Computed values

Compound  Symmetry  Theory  Mixing energy relative to BeCd₄S₅ and BeHg₄S₅ in the I4̄ structure [meV/atom]
HgCd₃BeS₅  P1  HSE06  -0.212